Computed values

Calculations on one NO molecule on free-standing monolayer h-BN with a ten-atom hole (two fused rings) whose 8 rim atoms each carry one H (the relaxed defect's two sides differ, and one is called the upper, at the transition state for passing through) with r2SCAN+rVV10 yield a calculated electronic bandgap at the Gamma point (periodic sheet, 94 atoms) of 1.01 eV.
Calculations on the gas-phase abstraction Ru(MeCp)2 + CH3 → Ru(cyclo[C(CH2)CHCHCHCH])(MeCp) + CH4 with PW6B95-D3(BJ)//ωB97X-D3(BJ) (remark: the same calculation in ωB97M-V missed its lab check on activation energies) yield a ΔH‡ (298 K, doublet path, vs. separated reactants) of 31.0 kJ/mol.
Calculations on the oxidative addition reaction CoCl$_2$ + HI → CoHCl$_2$I in the gas phase with PW6B95-D3(BJ)//ωB97X-D3(BJ) (remark: the same calculation in ωB97M-V missed its lab check on transition metals' reaction enthalpies; spin-contaminated; a species has a lower, rearranged form) yield a heat of reaction ΔH at 298 K of 134.7 kJ/mol.
Calculations on Na$_\text{i}$ in zinc-blende CdTe (F$\bar{4}$3m, cubic) (in the growth that favours it most, with chemical potentials relative to the elements of -1.19 eV for Na) with r2SCAN+rVV10 with HSE06 band edges + a hydrogenic model with r2SCAN's band mass (remark: a lower state may be missing; not checked against measurements) yield a defect formation energy at the valence band maximum (q = 0) of 0.92 eV.
With RPBE//rev-vdW-DF2, we obtain for cyclo-C(O)CH$_2$CH$_2$CHCHCH$_2$CH$_2$CH adsorbed on Pt(111) (remark: the same calculation in rev-vdW-DF2 missed its lab check) an E$_{form}$ (ref. H$_2$O(g), CH$_4$(g), H$_2$(g)) of 10.26 eV.
Calculations on the band of the symmetric N-H stretch of NH2 bonded to N and Ru (one mode per cell) at the reacting site after the step O-Ru(EtCp)* + N2H4 → O-Ru(NHNH2)* + EtCpH (earlier: Ru(EtCp)(dmpd) binds at O-H and loses dmpd as Hdmpd; dmpd = 2,4-dimethylpentadienyl) on (101)-oriented alpha-cristobalite SiO$_2$ with 4.9 Q3 Si-OH surface sites per nm² (1.6 nm² cell) with GGA-PBEsol (remark: the product may have lower forms) yield a mean length of the bonds involved in the stretch of 1.029 Å.
With r²SCAN, we obtain for a Zn atom (with a share of the trapped electrons; neighbours O at 1.98, 2.01 and 2.04 Å; nearest metal In at 2.56 Å; 1.89 Å from the defect) at an O vacancy holding one H (charge -1; as H on metal; the missing O was bonded to 2 In and 2 Zn; nearest metals Zn at 1.9 Å, In at 1.9 Å, Zn at 2.4 Å, In at 2.6 Å and Zn at 3.0 Å) in amorphous In-Zn mixed oxide with a molar In-to-Zn ratio of 1:2 (remark: not checked against measurements; a learned potential made the glass; it may ionize in a larger cell; metals trap two of the electrons, and in HSE06 such forms are almost never as stable as charge +1; without the cell's charged background, about 0.2 eV higher per unit of positive charge; with the core hole its sign may differ) an initial-state ΔBE(Zn 1s) vs. the Zn mean in the defect-free film of 0.47 eV and an initial-state Zn 1s core-level binding energy shift relative to the same atom in the defect-free structure of 0.36 eV.
Calculations on a Ga atom (neighbours O at 1.82, 1.85, 1.88 and 1.88 Å; nearest metal Ga at 3.06 Å; 2.41 Å from the defect) at interstitial H (charge +1; as a hydroxyl; nearest metals Ga at 2.4 Å, Ga at 2.6 Å, In at 2.7 Å, Ga at 2.8 Å and Ga at 3.0 Å) in a-InGaZnO (In:Ga:Zn = 2:3:1) with r²SCAN (remark: not checked against measurements; a learned potential made the glass; without the cell's charged background, about 0.2 eV higher per unit of positive charge; with the core hole its sign may differ) yield an initial-state ΔBE(Ga 1s) vs. the Ga mean in the defect-free film of 0.30 eV and an initial-state Ga 1s core-level binding energy shift relative to the same atom in the defect-free structure of 0.27 eV.
With DD-PBE0 + transition-state theory with r2SCAN prefactors, we obtain for O-site vacancy in amorphous quaternary In–Ga–Sn–O, In:Ga:Sn = 1:1:1 (mean over sites) (remark: a learned potential made the glass; not checked against measurements) a log10 vacancy hopping rate [s⁻¹], lowest-E$_a$ jump, charge +2, 100 °C of 2.4, a log10 vacancy hopping rate [s⁻¹], lowest-E$_a$ jump, charge +2, 250 °C of 5.5 and a log10 vacancy hopping rate [s⁻¹], lowest-E$_a$ jump, charge +2, 400 °C of 7.2.
With r²SCAN, we obtain for the recoil ejection of Si from the surface of Si(111), with one Cl on each top Si atom (kick along the outward normal to the Si atom, which has 4 Si-Si bonds to the surface and lies 2.83 Å below the highest atom, 1.15 nm² cell at 0 K) (remark: this method missed its lab check on differences between elements' cohesive energies) a neutral Si removal energy at frozen geometry of 8.93 eV.
Calculations on an O atom (bonded to C; one of 3 alike) of intact adsorbed W(CO)6 on adsorbate-free W(110) (coverage 0.88 per nm²) with r2SCAN ΔSCF on r2SCAN+rVV10 geometries (remark: its lab check passed, but had no case like this; partly dissociated, with a bond stretched by over 18%; at best metastable, as a reacted form is lower; a charge-transfer final state, so the main line may lie higher) yield an E$_B$(O 1s) (E$_F$ = 0, calibrated to one experimental line) of 532.59 eV.
With GGA-PBEsol, we obtain for monoclinic (P21/c) HfO2 with Ba on 6.25% of the cation sites and compensating vacancies on 3.12% of the O sites (clamped to the polar phase's (111) plane at +2% biaxial strain, in its own lowest orientation, one quasi-random Hf30Ba2O62 cell) (remark: not checked against measurements; the monoclinic phase is strongly distorted) a calculated band gap (counting any defect levels) of 3.93 eV.
With r2SCAN with semicore states, we obtain for an O atom (bonded to 2 Ga and 1 Zn at 1.81 to 1.95 Å) in amorphous Ga-Zn mixed oxide with a molar Ga-to-Zn ratio of 1:5 (defect-free, quenched sample 6) (remark: such values missed their lab check; a learned potential made the glass) a C_Q (e²qQ/h) of ¹⁷O of 5.28 MHz.
With rev-vdW-DF2, we obtain for CH$_3$ adsorbed on Co-precovered (5.4 nm⁻²) Si-terminated CoSi$_2$(111) (1.12 nm² cell) (remark: this method missed its lab check on clean surfaces; the program warned about an electronic state) a ΔE$_{ads}$ (negative for stable adsorption) of -2.15 eV and a change in adsorption energy relative to the clean surface (positive = weaker binding) of 0.20 eV.
With GGA-PBEsol, we obtain for Ni$_\text{i}$ in sinoite (Si$_2$N$_2$O) (in the lowest form on its migration path) (remark: a rival form or path lies close; the supercell may bias an open shell's anisotropy; not checked against measurements) a lowest diagonal component of the elastic dipole tensor in its principal axes, for charge state +1 and a Fermi level at the valence band edge (positive if it swells the crystal) of -5.7 eV, an intermediate principal value of the elastic dipole tensor (positive = expansive) for charge state +1, Fermi level at the VBM of -5.2 eV and a P$_{max}$(q = +1, E$_F$ = E$_{VBM}$), largest eigenvalue of the elastic dipole tensor (positive = expansion) of -1.4 eV.
Calculations on In_i at the a-SiO$_2$/a-InGaZnO$_4$ interface (model no. 2) (3.7 Å into the amorphous SiO2 from interface 2, bonded to 4 O at charge +3, bonded to 1 O at charge +1, Fermi level at the VBM of amorphous InGaZnO4, against tetragonal In) with HSE (remark: one site in one model; includes a wider rearrangement of the stack; not converged with the cell's size; an unsure charge correction; a hybrid's energy for a metal is a doubtful reference; not checked against measurements) yield an E$_f$ (q = +3) of -8.27 eV.
With DD-RSH-CAM, we obtain for Li$_\text{B}$ in Al$_7$BN$_8$ (Cm, monoclinic) (an ordered alloy) (remark: a further charge may be stable) a maximum stable charge state, q$_{max}$ of 4 e and a lowest stable charge state of -2 e.
With r²SCAN, we obtain for Cd on Nb's site in Nb4N3 (I4/mmm) (the lowest of the inequivalent sites) (remark: not checked against measurements) a solution energy of Cd relative to bulk Cd and bulk Nb of 3.25 eV.
With rev-vdW-DF2, we obtain for the CH$_2$CHCH(CH$_2$)O adsorbate on Ir(100) (remark: this method missed its lab check) an E$_{form}$ (ref. CH$_4$(g), H$_2$O(g), H$_2$(g)) of 2.61 eV.
With r2SCAN on r2SCAN+rVV10 geometries, we obtain for a C atom (in C4H10AlO; bonded to 3 H and C; one of 2 alike) of the adsorbed product of the step Ge-H* + AlMe2(OiPr) → Ge-AlMe(OiPr)* + CH4 on H-covered Ge(100)-p(2×1) with all dimers doubly occupied (one H per dimer Ge) (coverage 0.78 per nm²) (remark: the product may have lower forms) a C Bader charge (ground state) of -0.04 e, a q$_{Bader}$(C) with the core hole (hole charge included) of -1.12 e and an adsorbate Bader electron gain in the core-hole state (overstates charge transfer) of 0.12.
Calculations on an SnS-type monolayer of SnSiTe$_2$ (Si and Te above, Sn and Te below) (uniform polarization reversal at fixed lattice, s is the path length over all atoms) with r2SCAN+rVV10 (remark: not checked against measurements) yield a relative energy at path length s = 0.12 Å (initial state taken as zero) of 20.9 meV per 4-atom cell, a relative energy at path length s = 0.23 Å (initial state taken as zero) of 65.1 meV per 4-atom cell, a relative energy at path length s = 0.37 Å (initial state taken as zero) of 134.7 meV per 4-atom cell, a relative energy at path length s = 0.47 Å (initial state taken as zero) of 168.3 meV per 4-atom cell, a relative energy at path length s = 0.59 Å (initial state taken as zero) of 184.0 meV per 4-atom cell and a relative energy at path length s = 0.73 Å (initial state taken as zero) of 160.0 meV per 4-atom cell.
Calculations on a Ga atom (bonded to 5 O; to 4 O without the defect; 3.71 Å from the defect) at interstitial H (charge -1; as H on metal; nearest metals Ga at 1.5 Å, Ga at 2.6 Å, Ga at 2.8 Å, Ga at 3.1 Å and Zn at 3.1 Å) in amorphous Ga-Zn mixed oxide with a molar Ga-to-Zn ratio of 2:1 with HSE06 on r2SCAN geometries (remark: such values missed their lab check; a learned potential made the glass; usually not the lowest form at this charge; includes a lasting rearrangement of the glass) yield a NQCC C_Q for Ga-71 of -7.9 MHz.
With r²SCAN, we obtain for vacancy-mediated migration of magnesium in V$_2$AlC (P6$_3$/mmc, hexagonal) (on Al's site, paired with a vacancy of Al) (remark: not checked against measurements; activation energies built on it missed their lab check) a migration barrier within the (001) plane of 0.92 eV and a maximum saddle-point energy of the dopant-moving jumps, with the lowest dopant–vacancy pair as zero of 0.88 eV.
With r2SCAN with HSE06 band edges, we obtain for Ir$_\text{Ga}$ in 3C-GaP (remark: spin-orbit coupling matters here, and is left out; less sure for a partly filled d or f shell) a donor level (+1/0) above E$_v$ of 0.63 eV, a donor level (+1/0) below E$_c$ of 1.63 eV, an acceptor level (0/-1) above E$_v$ of 1.35 eV, an acceptor level (0/-1) below E$_c$ of 0.90 eV, a double acceptor level (-1/-2) above E$_v$ of 1.77 eV and a double acceptor level (-1/-2) below E$_c$ of 0.48 eV.